Ca4AuZn (P4/mmm), (101) surface, 10.5 Å film by rev-vdW-DF2 -> work function 2.9 eV
YSb4Te7 (P-3m1), neutral Sb interstitial, 36-atom cell, from the pure elements by MACE-MPA-0 (machine-learned potential) (remark: doubtful: it includes the strain energy of another functional's geometry) -> defect formation energy 1.8 eV
(11-20) LuTeH surface (P-6m2), 5.8 Å thick film by HISS -> ionization potential 5.1 eV
Zr6AlCrO2 (Amm2) by r2SCAN -> E_form -1.2 eV per atom
Mo2Mn2CrFe (C2/m) by r2SCAN -> theoretical density 9.285 g/cc, mean NN distance 2.453 Å, mean interatomic distance between chromium and its 6 nearest neighbouring atoms 2.329 Å, mean interatomic distance between manganese and its 6 nearest neighbouring atoms 2.346 Å
Sc2Co3Ga (P6_3/mmc) by HSE06 -> density of states N(E) averaged over approximately EF ± 0.4 eV 0.363 states/eV per atom, spin polarization near EF -22.07 %, maximum local spin moment 1.930 μ_B
GaCl (C2/m), sheet, 1 layer by r²SCAN+D4 -> theoretical lowest direct band-gap energy E_dir 1.031 eV
(110) Co2CuAl3 surface (P4/mmm), 10.0 Å thick film by WC -> work function 4.7 eV